DFT results

Crystal  Symmetry  Case  Theory  Remark  Result
hydroxylated monoclinic HfO2 (-111) facet with 2.3 terminal OH and 2.3 μ-OH groups per nm²  -  surface O atom (bonded to Hf, and to Hf of the adsorbate; level with the adsorbate-free surface's top heavy atom) beside the adsorbed product of the step (O)2Hf(C5H5)(NMe2)* + H2O → (O)2Hf(C5H5)(OH)* + HNMe2 (earlier: HfCp(NMe2)3 binds at O-H and loses NMe2 as HNMe2, then the grafted group loses NMe2 as HNMe2 to another O-H), surface concentration Γ = 0.76 nm⁻²  r2SCAN on r2SCAN+rVV10 geometries  the product may have lower forms  ground-state Bader charge of O -1.22 e; Bader charge of O with the core hole (hole charge included) -0.74 e
the gas-phase reaction SiH3(OiPr) → SiH2 + iPrOH  -  -  r2SCAN-D4//PBE0-D3(BJ)  not checked against measurements; the saddle lies below the separated products  single-step barrier height in enthalpy at 298 K 297.3 kJ/mol
BHN(CH3)2* → BN(CH3)2* + H* on Mo(321)  -  -  optB88-vdW//rev-vdW-DF2  the same calculation in rev-vdW-DF2 missed its lab check  activation energy from the adsorbed reactant 0.19 eV
isolated neutral Xe–Lu atom pair  -  Φ = V/V_C, with V_C the bare-nucleus Coulomb repulsion, lowest electronic state found  scalar-relativistic r2SCAN  not checked against measurements  screening function of the repulsive pair potential at 0.4 Å 0.0602; screening function of the repulsive pair potential at 0.45 Å 0.0465; screening function of the repulsive pair potential at 0.5 Å 0.0367; screening function of the repulsive pair potential at 0.6 Å 0.0239; screening function of the repulsive pair potential at 0.7 Å 0.0159; screening function of the repulsive pair potential at 0.8 Å 0.0108
bixbyite In2O3  Ia-3  point defect Ga(In), In site with S6 symmetry, neutral charge state, defect concentration 1 × 10²⁰ cm⁻³  r2SCAN + T-matrix and Boltzmann transport  this method missed its lab check  mean phonon-defect scattering rate τ⁻¹ at 0.5 THz from the mass perturbation V_M alone 0.0024 ns⁻¹; mean phonon-defect scattering rate τ⁻¹ at 1 THz from the mass perturbation V_M alone 0.037 ns⁻¹; mean phonon-defect scattering rate τ⁻¹ at 1.5 THz from the mass perturbation V_M alone 0.19 ns⁻¹; mean phonon-defect scattering rate τ⁻¹ at 2 THz from the mass perturbation V_M alone 0.67 ns⁻¹; mean phonon-defect scattering rate τ⁻¹ at 3 THz from the mass perturbation V_M alone 7.4 ns⁻¹; mean phonon-defect scattering rate τ⁻¹ at 4 THz from the mass perturbation V_M alone 16 ns⁻¹
amorphous In-Ga-Zn oxide (In:Ga:Zn = 1:3:2)  -  O atom (bonded to 2 Ga and 1 Zn at 1.81 to 2.02 Å) (the higher in coupling of 2 such), defect-free, quenched sample 5  r2SCAN  such values missed their lab check; a learned potential made the glass  nuclear quadrupole coupling constant C_Q of ¹⁷O 5.52 MHz; η (EFG) 0.37
AlMe2Cl adsorbed on bare bixbyite Y2O3(111)  -  adsorbed without dissociation, 0.52/nm²  RPA+rSE@PBEsol//r2SCAN+rVV10  not checked against measurements; partly dissociated, with a bond stretched by over 18%; counts from the monomer, though the vapour can be largely dimers  adsorption energy E_ads (negative = exothermic) -3.45 eV
Si3W5  I4/mcm  off-center O on the Si site, Si on Wyckoff site 8h  RPBE + defect scattering theory  not checked against measurements; spin-orbit coupling would change it; another form has nearly the same energy  isotropic average of the dilute-limit defect resistivity per at.% 38.4 μΩ cm per at.%
reaction iPr-dad* → CH3CH(CH3)NCHCHNC(CH3)CH3* + H* on Al/Co-terminated CoAl(110)  -  iPr-dad: 1,4-diisopropyl-1,4-diazabutadiene  harmonic transition-state theory on rev-vdW-DF2  this method missed its lab check on barriers  log10(k_1/s⁻¹), forward step, T = 200 °C 7.2; log10(k_1/s⁻¹), forward step, T = 300 °C 8.1; log10(k_1/s⁻¹), forward step, T = 400 °C 8.8; base-10 logarithm of the per-site reverse rate constant in s⁻¹ at 300 °C and unit coverages 5.7; log10 of the probability of reaction per surface impingement from the gas at 300 °C 0.0
atomic N adsorbed on Si0.5Ge0.5(100), with OH on each dimer's Si and H on its Ge, on alternate sides of the row  -  at an adsorbate coverage of 0.82 per square nanometre  rev-vdW-DF2//r2SCAN+rVV10  not checked against measurements; the gap nearly closes, so it's sensitive to the cell and method; one random arrangement of the alloy; a bond of the surface opens  adsorption energy E_ads (negative = exothermic) -4.88 eV; E(adsorbate/surface) − E(surface) − ½E(N2) 0.27 eV
LiO3Ta  R3c  structure type LiNbO3, tensile axis ∥ [2-1-13], other σ_ij = 0  RPBE  -  tensile Cauchy stress σ at a strain of 6.9% 7.02 GPa; tensile Cauchy stress σ at a strain of 7.5% 6.71 GPa; tensile Cauchy stress σ at a strain of 10% 4.92 GPa
amorphous WO3 with 4.1 OH per nm² (a model of tungsten's native oxide)  -  reaction O-H* + Hf(NMe2)4 → O-Hf(NMe2)3* + HNMe2 (Hf(NMe2)4 = tetrakis(dimethylamido)hafnium) at a full inhibitor layer of trimethoxy(propyl)silane (bound by Si(nPr)(OMe)3 + H* → SiC5H13O2* + CH4O; 2.0 per nm²), 1.46 nm² cell  rev-vdW-DF2//r2SCAN+rVV10  not checked against measurements; one patch of a glass that a learned potential made  ΔE_r for non-interacting reactants going to non-interacting products -0.37 eV